First-principles data

When Hf2Pb (space group I4/mcm) is calculated with HSE06, the DOS within ~0.4 eV of EF is 0.304 states/eV per atom.
When ordered Ga0.2Al0.8P0.2Sb0.8 (space group R3m) (+2% biaxial strain in the (0001) plane) is calculated with r2SCAN, the calculated lowest direct bandgap is 0.448 eV.
When YCoGe (space group P4/nmm) is calculated with HSE12s, the volume per atom is 18 Å^3/atom.
When Hg2ZnSeTe2 (space group I-4m2) is calculated with HISS, the CBM effective mass is 0.06 m0.
We ran PBEsol on Zr3V3SiAs2 (space group P-62m) and found that its DOS within ~0.2 eV of EF is 0.766 states/eV per atom, its spin polarization near the Fermi level is 41.76 %, its Hill shear modulus is 90.50 GPa, its Young's modulus (Voigt–Reuss–Hill average) is 229.5 GPa, its C11 is 268.6 GPa and its C12 is 108.0 GPa.
We ran SevenNet-0 (machine-learned potential) on CdHg2Zn2Se5 (space group R3m) and found that its volume per atom is 28 Å^3/atom.
We ran HSE06 on ordered YP0.5Sb0.5 (space group P4/mmm) (remark: without LO-TO splitting) and found that its highest phonon wavenumber at q = 0 (without LO–TO splitting) is 214 1/cm.
When Cu3NCl2I (space group Pm) is calculated with MACE-MPA-0 (machine-learned potential), the bulk modulus B is 20 GPa.